Computed values

Crystal & Case & Method & Remark & Result \\
\hline
amorphous In-Ga mixed oxide with a molar In-to-Ga ratio of 3:1 & O atom (bonded to 3 In; 3.06 Å from the defect) at interstitial H (charge -1; as a hydroxyl; nearest metals In at 2.6 Å, In at 2.6 Å, In at 3.2 Å, Ga at 3.2 Å and In at 3.3 Å) & LAK on r2SCAN geometries & such values missed their lab check; a learned potential made the glass; it may ionize in a larger cell; metals trap two of the electrons, and in HSE06 such forms are almost never as stable as charge +1 & ¹⁷O quadrupole coupling constant (C_Q) 3.79 MHz \\
formation of trigonal-bipyramidal [Mg(OH)(H$_{2}$O)$_{4}$]⁺(aq) from octahedral [Mg(OH)(H$_{2}$O)$_{5}$]⁺(aq) (both singlets) & H₂O(l) used to balance the equation & r2SCAN-D4/SMD//B3LYP-D4 with no outer waters & not checked against measurements & standard ΔG at 25 °C 11.3 kJ mol⁻¹ \\